Task: estimate the harmonic transition-state theory on r2SCAN+rVV10//rev-vdW-DF2 result for the reaction Rh(Me-amd)* + O* → Rh* + CH3NC(CH3)(O)NCH3* on Rh(111) (Me-amd: N,N'-dimethylacetamidinate) (remark: the same calculation in rev-vdW-DF2 missed its lab check on barriers; the saddle is only one stage's, and another may be higher; the barrier may be too low, as DFT didn't follow the whole path; DFT didn't follow the whole path; the slab's lower magnetic state isn't used).
Answer: log10 k_fwd (s⁻¹ per site, unit coverages) at 200 °C 0.7, log10 k_fwd (s⁻¹ per site, unit coverages) at 300 °C 2.7 and log10 k_fwd (s⁻¹ per site, unit coverages) at 400 °C 4.1

Q: What does transition-state theory on RPBE//r2SCAN+rVV10 give for the reaction SiH2Cl2(g) → SiH2Cl* + Cl* (dissociative adsorption) at the two atoms of one dimer (bare Si and bare Si) on otherwise H-covered Si(001)-2×1, with one Ga atom just under the site (2.36 nm² cell) (remark: r2SCAN+rVV10 missed its lab check on barriers)?
A: The base-10 logarithm of the per-site rate (s⁻¹, per free site) of barrier crossing from the gas at 1 Torr and 400 °C is -3.0, the base-10 logarithm of the per-site rate (s⁻¹, per free site) of barrier crossing from the gas at 1 Torr and 600 °C is -1.9, the base-10 logarithm of the per-site rate (s⁻¹, per free site) of barrier crossing from the gas at 1 Torr and 800 °C is -1.2 and the base-10 logarithm of the per-site rate (s⁻¹, per free site) of barrier crossing from the gas at 1 Torr and 1000 °C is -0.6.

Q: What does r2SCAN meta-GGA give for the 99 O atoms in amorphous indium gallium zinc oxide with an atomic ratio of In:Ga:Zn = 2:1:1 (melt-quench model no. 6, without defects) (remark: not checked against measurements; a learned potential made the glass)?
A: The average initial-state O 1s binding energy shift of the 3 atoms bonded to 2 Ga and 1 Zn, relative to the average over all O atoms is 0.38 eV, the average initial-state O 1s binding energy shift of the 15 atoms bonded to 2 In and 1 Ga, relative to the average over all O atoms is -0.15 eV, the mean O 1s core-level binding-energy shift for the 13 sites with 2 In, 1 Ga and 1 Zn nearest neighbors (initial state, relative to the mean of all O sites) is 0.05 eV, the average initial-state O 1s binding energy shift of the 4 atoms bonded to 2 In and 1 Zn, relative to the average over all O atoms is -0.17 eV, the average initial-state O 1s binding energy shift of the 6 atoms bonded to 2 In and 2 Zn, relative to the average over all O atoms is 0.28 eV and the mean initial-state ΔE_B(O 1s) for the 7 sites with O–In coordination number 3 (zero at the mean of all O sites) is -0.43 eV.

Task: estimate the harmonic transition-state theory on rev-vdW-DF2 result for the reaction SiF3I* → SiF3* + I* on Ni/Si-terminated NiSi(010) (axes b < a < c) (remark: this method missed its lab check on barriers).
Answer: log10 of the forward rate coefficient in s⁻¹ at 200 °C 9.5, log10 of the forward rate coefficient in s⁻¹ at 300 °C 10.0, log10 of the forward rate coefficient in s⁻¹ at 400 °C 10.3, log₁₀(k_−1/s⁻¹), reverse step, per site with θ = 1 for each reacting adsorbate, T = 300 °C -1.2 and log10 of the reaction probability per gas-surface collision at 300 °C -3.0

Q: What does HSE06//r2SCAN+rVV10 give for the reaction HCl(g) → HCl(surface, split or whole) on α-cristobalite SiO2(101) with 4.9 single silanols per nm², after adsorbing 0.6 HCl per nm² (1.63 nm² cell) (remark: not checked against measurements)?
A: The coverage-averaged reaction energy, 0 → this coverage is -0.36 eV.

Q: What does PBEsol ΔSCF on r2SCAN+rVV10 geometries give for an N atom (in C11H24N3Zr; bonded to 2 C and Zr; accepting an H bond from O; one of 2 alike) of reacted ZrCp(NMe2)3 (turned into C11H24N3Zr (with H from the slab, on O)) on Si(100)-(2×1):H,OH with one of each on every dimer and all OH along the same edge of the row (surface coverage 0.85 nm⁻²) (remark: not checked against measurements; other products may be lower)?
A: The N 1s CLS w.r.t. N coordinated to 2 C and 1 Zr in the free CpZr(NMe2)3 molecule is -0.81 eV.

Q: What does CCSD(T)//ωB97X-D3(BJ) give for the gas-phase dissociative electron attachment e⁻ + Ta(NEt)H3 → TaH3 + NEt⁻ (remark: not checked against measurements; spin-contaminated)?
A: The E_th (thermochemical, 0 K) is 6.53 eV.

Task: estimate the DFT (PBEsol) result for a C interstitial in Al₂Ca (Fd3̄m) (remark: not checked against measurements).
Answer: formation energy relative to the most stable C site in the extreme Al-rich limit, where a native defect has zero formation energy 0.00 eV, formation energy relative to the most stable C site in the extreme Ca-rich limit, where a native defect has zero formation energy 0.00 eV and E_f − E_f,min for C sites at mid-range chemical potentials 0.00 eV

Task: estimate the rev-vdW-DF2//r2SCAN+rVV10 result for the etch step *TiF2 + *F → TiF3(g) (the Ti is an adatom, and takes F from the terrace) on Ti(0001) with its terrace covered by 0.8 F per nm² (periodic surface cell, 1.19 nm² in area) (remark: not checked against measurements; its electronic state is in doubt; r2SCAN+rVV10's magnetism here may be an artefact).
Answer: activation energy E_a 0.67 eV and reverse barrier from an intermediate 0.06 eV

Task: estimate the r2SCAN meta-GGA result for a Ga atom (neighbours O at 1.87, 1.92, 1.98, 1.99 and 2.06 Å; nearest metal In at 3.00 Å; 4.92 Å from the defect) at an O vacancy (charge +1; the missing O was bonded to 1 In, 1 Ga and 2 Zn; nearest metals Ga at 1.8 Å, In at 2.1 Å, Zn at 2.3 Å, Zn at 2.5 Å and In at 3.6 Å) in InGaZnO₄ (amorphous, quench rate = 270 K/ps) (remark: not checked against measurements; a learned potential made the glass; this method's Ga and In couplings were 30 to 70% too small in two measured radicals; the isotropic part lacks core polarization; this form is never the stable one in HSE06).
Answer: ⁶⁹Ga isotropic HFC constant 81.2 MHz, ⁶⁹Ga hyperfine tensor eigenvalue closest to zero 78.4 MHz, gallium-69 principal hyperfine parameter A of intermediate magnitude 78.6 MHz and ⁶⁹Ga HFC tensor principal value of greatest magnitude 86.7 MHz

Task: estimate the HSE06 hybrid DFT result for Nb2AlC MAX phase (P63/mmc) (r2SCAN structure).
Answer: ⟨v_F⟩ 6.95 ×10⁵ m/s

Task: estimate the ωB97X-D3(BJ) result for gaseous CuCl(CO)⁻ (doublet, anion of: carbonylchlorocopper).
Answer: zero-point energy E_ZP 0.183 eV

Task: estimate the RPBE + a Boltzmann size-effect model result for LuIr₃B₂ (P6/mmm) (monocrystalline with (112̄0) top facet, current flow along [0001], zero surface specularity) (remark: not checked against measurements; its bulk resistivity comes from a calculation that missed its lab check; the phonons aren't converged; the lattice has imaginary phonons at 295 K in one or more functionals).
Answer: resistivity at 295 K for a film thickness of 5 nm 32.5 μΩ cm, resistivity at 295 K for a film thickness of 10 nm 30.5 μΩ cm and resistivity at 295 K for a film thickness of 20 nm 29.5 μΩ cm

Q: What does r2SCAN-D4//ωB97X-D3(BJ) give for the gas-phase dissociative ionization e⁻ + SiH3(NEtMe) → SiH2(NEtMe)⁺ + H + 2 e⁻ (remark: not checked against measurements)?
A: The E_th (thermochemical, 0 K) is 9.89 eV.

Task: estimate the ωB97M-V//ωB97X-D3(BJ) result for the gas-phase dissociation SeCl(NCO)⁻ → SeCl + NCO⁻ (remark: not checked against measurements).
Answer: D(0 K) 1.24 eV

Q: What does a collision-limit estimate on CCSD(T)//PBE0-D3(BJ) with Lindemann falloff give for the gas-phase reaction SiH3F → SiH2F + H (remark: not checked against measurements)?
A: The upper bound on the rate constant as log10(k/s⁻¹), 300 °C, 100 Pa N₂ is -21.8.

Task: estimate the rev-vdW-DF2 result for the reaction cyclo[CH2CH2CH2CH2CH]* → cyclo[CH2CH2CH2CHCH]* + H* on Si-terminated TaSi2(10-12).
Answer: d(C–H) at the transition state for the bond being cleaved 1.71 Å, imaginary frequency of the transition state (magnitude, rigid slab) 838 1/cm, Q_ads^TS (Bader, net) -1.07 e and ZPVE correction to the forward barrier height -0.16 eV

Task: estimate the r2SCAN+rVV10 result for the reaction 1/2 F2(g) → F(surface) on copper (110) surface, bare before adsorption, with 16.7 × 10¹⁴ F atoms/cm² adsorbed (periodic surface cell, 0.72 nm² in area) (remark: this method missed its lab check; a rebuilt layer, which a real surface needn't reach).
Answer: coverage-averaged reaction energy, 0 → this coverage -3.03 eV and mean reaction energy between 11.2 nm⁻² and this coverage -2.80 eV

Task: estimate the RPBE ΔSCF on r2SCAN+rVV10 geometries result for a C atom (bonded to O and Co; one of 3 alike) of gaseous tricarbonyl(nitrosyl)cobalt (Co(CO)3(NO)) (isolated-molecule calculation).
Answer: C 1s XPS binding energy on the vacuum scale with single-line experimental calibration 293.51 eV and C 1s binding energy shift relative to C bonded to 4 H in gas-phase CH₄ 2.67 eV

Q: What does LAK on r2SCAN geometries give for P63mc ZnO containing 1.2×10²¹ cm⁻³ of Hf_Zn substitutional defects (2.78% of Zn sites) (neutral dopants in a periodic supercell, undoped r2SCAN lattice parameters, without SOC) (remark: the same calculation in HSE06 missed its lab check)?
A: The computed change in the gap between the host-like VBM and CBM on doping is -0.046 eV.

Q: What does transition-state theory on HSE06-D3(BJ)//r2SCAN+rVV10 give for the reaction [C6H4N3]* + Ru(tmm)(CO)3 → [C6H4N3]Ru(tmm)(CO)2* + CO (Ru(tmm)(CO)3 = tricarbonyl(trimethylenemethane)ruthenium) at a full inhibitor layer of benzotriazole (bound by benzotriazole + NH2* → C6H4N3* + NH3; 3.4 per nm²) on amorphous Si₃N₄ with 4.3 NH₂ and 4.3 NH per 100 Å² of surface (cell footprint 1.16 nm², gas pressure set to 10 Pa) (remark: not checked against measurements; from a constrained structure, not a true saddle; its edge-sharing tetrahedra may be unusually reactive; one patch of a glass that a learned potential made; the final products' energy is unknown; the slab has a lower form; with estimated vibrations)?
A: The log10 of the net rate per site in s⁻¹ at 150 °C, for this reaction in the absence of competing ones is -44.8, the log10 of the net rate per site in s⁻¹ at 250 °C, for this reaction in the absence of competing ones is -36.3 and the log10 of the net rate per site in s⁻¹ at 350 °C, for this reaction in the absence of competing ones is -30.5.

Q: What does transition-state theory on optB88-vdW//r2SCAN+rVV10 give for MoCl5 adsorbed on a full inhibitor layer of (dimethylamino)trimethylsilane (bound by SiMe3(NMe2) → SiC5H14N* + ½ H2; 1.9 per nm²), less one molecule per cell, on clean Ru(0001) surface (1.57 nm² of surface per supercell) (remark: not checked against measurements; with estimated vibrations)?
A: The Arrhenius activation energy E_a,des for desorption of the intact molecule, T = 400 °C is 5.28 eV, the 250 °C rate constant for desorption as the intact molecule, as log10(k/s⁻¹) is -32.3, the 400 °C rate constant for desorption as the intact molecule, as log10(k/s⁻¹) is -21.0 and the 550 °C rate constant for desorption as the intact molecule, as log10(k/s⁻¹) is -13.8.

Q: What does ωB97M-V//ωB97X-D3(BJ) give for the product-side complex on the gas-phase pathway from RuO₄ + Si(OSiH₃)₃ to RuO₃ + Si(O)(OSiH₃)₃ (doublet; second reactant: a molecular model of an E′ centre, which is a threefold Si with an unpaired electron; surface modeled: silica) (remark: not checked against measurements)?
A: The H(298 K) − ΣH(free reactants, 298 K) is -428.3 kJ mol⁻¹.

Q: What does r2SCAN meta-GGA give for a Ga atom (neighbours O at 1.83, 1.84 and 1.88 Å; nearest metal Zn at 2.92 Å; 1.84 Å from the defect) with the most spin in its sphere at an O vacancy (charge +1; the missing O was bonded to 1 In, 1 Ga and 2 Zn; nearest metals Ga at 1.8 Å, In at 2.0 Å, Zn at 2.1 Å, Zn at 2.1 Å and Zn at 3.5 Å) in amorphous In-Ga-Zn oxide (In:Ga:Zn = 1:3:6) (remark: a learned potential made the glass; this form is never the stable one in HSE06)?
A: The local s spin magnetization inside the PAW sphere is 0.094 electrons, the n_p↑ − n_p↓ within the atomic PAW sphere is 0.094 electrons and the d-orbital spin population in the atom's PAW sphere is 0.009 electrons.